Calculated properties

U2Ru5PdC2 (P4/mmm)
functional: r2SCAN+rVV10
mean atomic volume: 14.5 Å^3/atom

anatase (TiO₂)
functional: r2SCANh
net spin moment: 0.00 μB per atom

URhGe (P6̄2m), temperature: 1200
functional: PET-OMat, by classical dynamics
linear thermal expansivity α averaged over 300–1200 K in MD with a foundation potential: 13.6 ppm/K

CrRu₃Si₃Te (R3)
functional: r2SCAN
highest magnetic moment on any atom: 2.94 μB
magnetization: 0.00 T
abs((N_↑ − N_↓)/(N_↑ + N_↓)) at EF: 0.0 %
magnetic energy difference ΔE = E_other − EFM (lowest-energy other order): -18 meV per magnetic atom